First-principles data

- hydrogenated amorphous silicon carbonitride (a-SiCN:H, 21 at.% H, Si46N32C26H28 cell), one CO2 molecule: rev-vdW-DF2 on r²SCAN+rVV10 geometries (remark: not checked against measurements; the glass is a bond-switching model; for the intact gas, which may also react with the glass; may be too low, as a cell with no path isn't counted; in some cells the gas reacts beyond the saddle) median activation energy of permeability for 2 model cells (peak of the lowest-barrier path across the glass, gas-phase reference) 1.45 eV, energy barrier for diffusion along the easiest path through the glass (highest point minus lowest-energy site, median of 2 supercells) 1.33 eV
- organosilicate glass (SiCOH) with CH2 as a quarter of its bridges (modelled as Si32C16O48H32), one N2 molecule: rev-vdW-DF2 on r²SCAN+rVV10 geometries (remark: not checked against measurements; the glass is a bond-switching model; in some cells the top is approximate, as no saddle converged) median activation energy of permeability for 5 model cells (peak of the lowest-barrier path across the glass, gas-phase reference) 0.69 eV, energy barrier for diffusion along the easiest path through the glass (highest point minus lowest-energy site, median of 5 supercells) 0.95 eV
- low-density amorphous SiO2 network, one CO molecule, at one cell's bottleneck, in a ring of 10 Si and 10 O atoms, centred 2.86 Å from the nearest atom of the undisturbed glass, closest contact O to O 2.92 Å: PBE0-D3(BJ) on r²SCAN+rVV10 geometries (remark: not checked against measurements; the glass is a bond-switching model) overall permeation barrier along the optimal minimum-energy path (MEP) through the glass, referenced to the isolated gas species -0.17 eV, bottleneck energy of the easiest diffusion path through the glass, relative to the most stable site 0.15 eV
- hydrogenated amorphous silicon carbonitride (a-SiCN:H, 39 at.% H, Si36N22C28H54 cell), one Kr atom, at one cell's bottleneck, centred 2 Å from the nearest atom of the undisturbed glass, closest contact Kr to H 2.26 Å: r²SCAN+rVV10 (remark: not checked against measurements; the glass is a bond-switching model) overall permeation barrier along the optimal minimum-energy path (MEP) through the glass, referenced to the isolated gas species 0.92 eV, bottleneck energy of the easiest diffusion path through the glass, relative to the most stable site 0.95 eV, ZPE-corrected minus uncorrected permeation barrier 0.02 eV
- phosphosilicate glass (PSG) with P:Si = 1:8 (Si32P4O74 model), one HCl molecule, at one cell's bottleneck, in a ring of 9 Si, 1 P and 10 O atoms, centred 2.23 Å from the nearest atom of the undisturbed glass, closest contact H to O 2.14 Å: r²SCAN+rVV10 (remark: not checked against measurements; the glass is a bond-switching model; for the intact gas, which may also react with the glass) overall permeation barrier along the optimal minimum-energy path (MEP) through the glass, referenced to the isolated gas species 0.96 eV, bottleneck energy of the easiest diffusion path through the glass, relative to the most stable site 1.35 eV, ZPE-corrected minus uncorrected permeation barrier 0.08 eV
- F-doped silicon oxide (SiOF) with 7 at.% F (amorphous Si36F8O68 model), one Cl2 molecule: PBE0-D3(BJ) on r²SCAN+rVV10 geometries (remark: not checked against measurements; the glass is a bond-switching model) median activation energy of permeability for 5 model cells (peak of the lowest-barrier path across the glass, gas-phase reference) 1.03 eV, energy barrier for diffusion along the easiest path through the glass (highest point minus lowest-energy site, median of 5 supercells) 1.43 eV
- organosilicate glass (SiCOH) with CH3/Si = 1 (Si22C22O33H66 model), one N2 molecule, at one cell's bottleneck, centred 1.81 Å from the nearest atom of the undisturbed glass, closest contact N to H 2.46 Å: PBE0-D3(BJ) on r²SCAN+rVV10 geometries (remark: not checked against measurements; the glass is a bond-switching model; one of the path's saddles is unconfirmed, so the barrier may be too low) overall permeation barrier along the optimal minimum-energy path (MEP) through the glass, referenced to the isolated gas species 0.21 eV, bottleneck energy of the easiest diffusion path through the glass, relative to the most stable site 0.41 eV
- amorphous SiO2 with one OH group to six Si (modelled as Si36O75H6), one H2O molecule, at one cell's bottleneck, in a ring of 7 Si and 7 O atoms, centred 2.25 Å from the nearest atom of the undisturbed glass, closest contact H to O 1.62 Å: rev-vdW-DF2 on r²SCAN+rVV10 geometries (remark: not checked against measurements; the glass is a bond-switching model; a lower path may be missing) overall permeation barrier along the optimal minimum-energy path (MEP) through the glass, referenced to the isolated gas species 0.41 eV, bottleneck energy of the easiest diffusion path through the glass, relative to the most stable site 1.23 eV
- H-containing amorphous SiBCN (8 at.% H, simulated as Si28B24N54C8H10), one H2O molecule, at one cell's bottleneck, centred 1.7 Å from the nearest atom of the undisturbed glass, closest contact O to B 1.63 Å: rev-vdW-DF2 on r²SCAN+rVV10 geometries (remark: not checked against measurements; the glass is a bond-switching model; for the intact gas, which may also react with the glass; the gas only turns or shifts at the saddle) overall permeation barrier along the optimal minimum-energy path (MEP) through the glass, referenced to the isolated gas species 0.33 eV, bottleneck energy of the easiest diffusion path through the glass, relative to the most stable site 1.44 eV
- a-SiN:H with 20 at.% H (Si44N62H26 model), one Ne atom, at one cell's bottleneck, in a ring of 6 Si and 6 N atoms, centred 1.66 Å from the nearest atom of the undisturbed glass, closest contact Ne to H 1.96 Å: rev-vdW-DF2 on r²SCAN+rVV10 geometries (remark: not checked against measurements; the glass is a bond-switching model) overall permeation barrier along the optimal minimum-energy path (MEP) through the glass, referenced to the isolated gas species 1.84 eV, bottleneck energy of the easiest diffusion path through the glass, relative to the most stable site 1.73 eV
- MgSiO3 glass, one H2 molecule, at one cell's bottleneck, in a ring of 3 Mg, 3 Si and 6 O atoms, centred 1.1 Å from the nearest atom of the undisturbed glass, closest contact H to O 1.69 Å: r²SCAN+rVV10 (remark: not checked against measurements; a learned potential made the glass; bonds of the glass change) overall permeation barrier along the optimal minimum-energy path (MEP) through the glass, referenced to the isolated gas species 1.32 eV, bottleneck energy of the easiest diffusion path through the glass, relative to the most stable site 1.29 eV, ZPE-corrected minus uncorrected permeation barrier 0.18 eV
- sp²-bonded amorphous phase of BN, one H2 molecule, at one cell's bottleneck, in a ring of 7 B and 7 N atoms, centred 1.66 Å from the nearest atom of the undisturbed glass, closest contact H to N 1.98 Å: r²SCAN+rVV10 (remark: not checked against measurements; the glass is a bond-switching model; bonds of the glass change; for the intact gas, which may also react with the glass) overall permeation barrier along the optimal minimum-energy path (MEP) through the glass, referenced to the isolated gas species 1.35 eV, bottleneck energy of the easiest diffusion path through the glass, relative to the most stable site 1.53 eV, ZPE-corrected minus uncorrected permeation barrier 0.16 eV
- borophosphosilicate glass (Si28B6P4O75, B:P:Si = 3:2:14), one Xe atom: r²SCAN on r²SCAN+rVV10 geometries (remark: not checked against measurements; the glass is a bond-switching model; in some cells a lower path may be missing, or counted from a lower form of the glass) median activation energy of permeability for 5 model cells (peak of the lowest-barrier path across the glass, gas-phase reference) 2.84 eV, energy barrier for diffusion along the easiest path through the glass (highest point minus lowest-energy site, median of 5 supercells) 2.47 eV
- amorphous Si4O5N2, one H2O molecule, at one cell's bottleneck, in a ring of 6 Si, 1 N and 5 O atoms, centred 1.91 Å from the nearest atom of the undisturbed glass, closest contact H to O 1.88 Å: r²SCAN on r²SCAN+rVV10 geometries (remark: not checked against measurements; a learned potential made the glass; for the intact gas, which may also react with the glass) overall permeation barrier along the optimal minimum-energy path (MEP) through the glass, referenced to the isolated gas species 0.89 eV, bottleneck energy of the easiest diffusion path through the glass, relative to the most stable site 1.32 eV
- AlN glass, one Ne atom, at one cell's bottleneck, in a ring of 4 Al and 4 N atoms, centred 1.85 Å from the nearest atom of the undisturbed glass, closest contact Ne to Al 1.99 Å: rev-vdW-DF2 on r²SCAN+rVV10 geometries (remark: not checked against measurements; a learned potential made the glass; bonds of the glass change) overall permeation barrier along the optimal minimum-energy path (MEP) through the glass, referenced to the isolated gas species 4.22 eV
- hydrogenated amorphous silicon carbide (SiC:H) with 42% H (modelled as Si40C44H60), one H2 molecule, at one cell's bottleneck, centred 1.23 Å from the nearest atom of the undisturbed glass, closest contact H to H 1.76 Å: r²SCAN+rVV10 (remark: not checked against measurements; the glass is a bond-switching model) overall permeation barrier along the optimal minimum-energy path (MEP) through the glass, referenced to the isolated gas species 0.36 eV, bottleneck energy of the easiest diffusion path through the glass, relative to the most stable site 0.47 eV, ZPE-corrected minus uncorrected permeation barrier 0.10 eV
- HfAl2O5 glass, one He atom: r²SCAN+rVV10 (remark: not checked against measurements; a learned potential made the glass) median activation energy of permeability for 5 model cells (peak of the lowest-barrier path across the glass, gas-phase reference) 1.61 eV, E_top − E_gas for permeation, ZPE included (highest point of the easiest path through the glass above the free-gas level, 5-cell median) 1.70 eV, energy barrier for diffusion along the easiest path through the glass (highest point minus lowest-energy site, median of 5 supercells) 1.32 eV, migration energy E_m including zero-point energy (highest point of the easiest path across the glass, relative to the most stable site, 5-cell median) 1.35 eV
- amorphous carbon-doped silicon oxide (SiCOH) with a methyl/Si molar ratio of one third (represented by Si30C10O55H30), one triplet O2 molecule, at one cell's bottleneck, centred 1.77 Å from the nearest atom of the undisturbed glass, closest contact O to H 2.37 Å: r²SCAN on r²SCAN+rVV10 geometries (remark: not checked against measurements; the glass is a bond-switching model; the search can miss sites where the gas takes an electron or reacts) overall permeation barrier along the optimal minimum-energy path (MEP) through the glass, referenced to the isolated gas species 0.40 eV, bottleneck energy of the easiest diffusion path through the glass, relative to the most stable site 0.46 eV
- organosilicate glass (SiCOH) with CH3/Si = 2/3 (Si27C18O45H54 model), one HCl molecule, at one cell's bottleneck, centred 2.34 Å from the nearest atom of the undisturbed glass, closest contact H to H 1.97 Å: PBE0-D3(BJ) on r²SCAN+rVV10 geometries (remark: not checked against measurements; the glass is a bond-switching model; one of the path's saddles is unconfirmed, so the barrier may be too low; a lower path may be missing; the top is approximate, as no saddle converged) overall permeation barrier along the optimal minimum-energy path (MEP) through the glass, referenced to the isolated gas species -0.08 eV, bottleneck energy of the easiest diffusion path through the glass, relative to the most stable site 0.34 eV
- H-containing amorphous SiOCN (11 at.% H, simulated as Si40O40N18C10H14), one H2O molecule: r²SCAN+rVV10 (remark: not checked against measurements; the glass is a bond-switching model; for the intact gas, which may also react with the glass; in some cells the top is approximate, as no saddle converged) median activation energy of permeability for 5 model cells (peak of the lowest-barrier path across the glass, gas-phase reference) 0.03 eV, E_top − E_gas for permeation, ZPE included (highest point of the easiest path through the glass above the free-gas level, 5-cell median) 0.11 eV, energy barrier for diffusion along the easiest path through the glass (highest point minus lowest-energy site, median of 5 supercells) 0.83 eV, migration energy E_m including zero-point energy (highest point of the easiest path across the glass, relative to the most stable site, 5-cell median) 0.82 eV
- amorphous SiOC (9 at.% C, no H, modeled as Si42C10O64), one CO2 molecule: rev-vdW-DF2 on r²SCAN+rVV10 geometries (remark: not checked against measurements; the glass is a bond-switching model; for the intact gas, which may also react with the glass; in some cells one of the path's saddles is unconfirmed, so the barrier may be too low) median activation energy of permeability for 5 model cells (peak of the lowest-barrier path across the glass, gas-phase reference) 0.55 eV, energy barrier for diffusion along the easiest path through the glass (highest point minus lowest-energy site, median of 5 supercells) 1.01 eV
- hydrogenated amorphous silicon (a-Si:H) containing 10% hydrogen (H12Si108 supercell), one CH4 molecule, at one cell's bottleneck, centred 1 Å from the nearest atom of the undisturbed glass, closest contact H to Si 2.10 Å: rev-vdW-DF2 on r²SCAN+rVV10 geometries (remark: not checked against measurements; a learned potential made the glass; bonds of the glass change; what the saddle joins is unconfirmed; the barrier is only a lower bound for its path; one of the path's saddles is unconfirmed, so the barrier may be too low; a lower path may be missing) overall permeation barrier along the optimal minimum-energy path (MEP) through the glass, referenced to the isolated gas species 4.56 eV, bottleneck energy of the easiest diffusion path through the glass, relative to the most stable site 4.88 eV
- Si2N2O glass, one triplet O2 molecule, at one cell's bottleneck, centred 1.92 Å from the nearest atom of the undisturbed glass, closest contact O to Si 1.99 Å: r²SCAN+rVV10 (remark: not checked against measurements; a learned potential made the glass; the search can miss sites where the gas takes an electron or reacts; for the intact gas, which may also react with the glass; the gas reacts beyond the saddle; the gas is partly an ion, which semilocal DFT favours; some of the gas's spin passes to the glass) overall permeation barrier along the optimal minimum-energy path (MEP) through the glass, referenced to the isolated gas species 2.39 eV, bottleneck energy of the easiest diffusion path through the glass, relative to the most stable site 2.78 eV, ZPE-corrected minus uncorrected permeation barrier 0.05 eV